With RPBE, we obtain for Co2CuLiO4 in C2/m (remark: doubtful) a hole mass (harmonic mean over directions) of 4.103 m_e. Calculations on GeSn2N4 in Pm with PBE (remark: doubtful) yield a hole mass (harmonic mean over directions) of 1.407 m_e. Calculations on TaAlSn2O6 in P4/mmm with PBEsol yield a hole mass (harmonic mean over directions) of 0.348 m_e. Calculations on HfAl2BaO6 in R32 with PBEsol yield a hole mass (harmonic mean over directions) of 1.043 m_e. With r2SCAN, we obtain for NbBiLi2O6 in R-3 (-0.5% (0001) biaxial strain) a hole mass (harmonic mean over directions) of 1.990 m_e. With PBEsol, we obtain for ordered GaP0.4As0.6 in R3m (-3% (0001) biaxial strain) a hole mass (harmonic mean over directions) of 0.156 m_e, an energy relative to the unstrained cell of 23.23 meV/atom and a mean in-plane stress, positive in tension of -5.865 GPa. Calculations on PbCdSeTe in P3m1 with PBEsol yield a hole mass (harmonic mean over directions) of 0.538 m_e. Calculations on HAlO2 in Pa-3 (+1.6% uniaxial strain along [001]) with PBEsol yield a hole mass (harmonic mean over directions) of 1.066 m_e, an energy relative to the unstrained cell of 2.039 meV/atom and a uniaxial stress, positive in tension of 6.093 GPa.